Computed values

[r²SCAN] In-Ga-Zn oxide (amorphous, 3:2:1 metal atomic ratio), O atom (bonded to 3 In; 3.54 Å from the defect) at interstitial H (charge -1; as H on metal; nearest metals Ga at 1.6 Å, Ga at 2.9 Å, In at 3.0 Å, Zn at 3.5 Å and Ga at 3.5 Å) (remark: such values missed their lab check; a learned potential made the glass; usually not the lowest form at this charge): quadrupole coupling C_Q of ¹⁷O = 5.46 MHz, field-gradient asymmetry η = 0.13
[HSE06 on r2SCAN geometries] amorphous In-Zn mixed oxide with a molar In-to-Zn ratio of 1:2, O atom (bonded to 1 In and 3 Zn; 2.54 Å from the defect) at interstitial H (charge -1; as a hydroxyl; nearest metals Zn at 2.5 Å, Zn at 2.6 Å, Zn at 2.7 Å, Zn at 2.8 Å and Zn at 2.9 Å) (remark: such values missed their lab check; a learned potential made the glass; it may ionize in a larger cell; metals trap two of the electrons, and in HSE06 such forms are almost never as stable as charge +1; includes a lasting rearrangement of the glass): quadrupole coupling C_Q of ¹⁷O = -1.47 MHz
[LAK on r2SCAN geometries] amorphous In-Ga mixed oxide with a molar In-to-Ga ratio of 1:2, O atom (of a hydroxyl; neighbours Ga at 1.88 Å (which has 4 O), In at 2.21 Å (5 O); H at 0.975 Å; 0.97 Å from the defect) at interstitial H (charge -1; as a hydroxyl; nearest metals Ga at 2.4 Å, Ga at 2.5 Å, Ga at 2.8 Å, In at 2.9 Å and In at 3.2 Å) (remark: such values missed their lab check; a learned potential made the glass; metals trap two of the electrons, and in HSE06 such forms are almost never as stable as charge +1; includes a lasting rearrangement of the glass; the sign means little, as η is near 1): quadrupole coupling C_Q of ¹⁷O = -7.11 MHz, field-gradient asymmetry η = 0.87
[r²SCAN] amorphous Ga-Zn mixed oxide with a molar Ga-to-Zn ratio of 5:1, O atom (bonded to 2 Ga and 2 Zn; 2.85 Å from the defect) at an O vacancy with one H 2.9 Å away (charge -1; as H on metal; the missing O was bonded to 3 Ga; the metals nearest to the vacant site are Ga at 1.5 Å, Ga at 1.6 Å, Ga at 2.1 Å, Ga at 3.1 Å and Ga at 3.5 Å) (remark: such values missed their lab check; a learned potential made the glass; metals trap two of the electrons): quadrupole coupling C_Q of ¹⁷O = 2.93 MHz, field-gradient asymmetry η = 0.85
[LAK on r2SCAN geometries] amorphous In-Ga mixed oxide with a molar In-to-Ga ratio of 1:5, O atom (bonded to 3 Ga; 2.91 Å from the defect) at an O vacancy holding one H (charge -1; as H on metal; the missing O was bonded to 1 In and 2 Ga; nearest metals Ga at 1.3 Å, Ga at 1.8 Å, In at 2.4 Å, Ga at 3.1 Å and Ga at 3.6 Å) (remark: such values missed their lab check; a learned potential made the glass; the structure isn't a minimum in HSE06; it may ionize in a larger cell; metals trap two of the electrons, and in HSE06 such forms are almost never as stable as charge +1): quadrupole coupling C_Q of ¹⁷O = 5.37 MHz
[r²SCAN] amorphous In-Zn mixed oxide with a molar In-to-Zn ratio of 2:1, O atom (bonded to 2 In and 2 Zn; 3.28 Å from the defect) at an O vacancy holding one H (charge +1; as H on metal; the missing O was bonded to 4 In; nearest metals In at 1.9 Å, In at 2.4 Å, In at 2.4 Å, In at 2.8 Å and Zn at 3.5 Å) (remark: such values missed their lab check; a learned potential made the glass): quadrupole coupling C_Q of ¹⁷O = 1.50 MHz, field-gradient asymmetry η = 0.53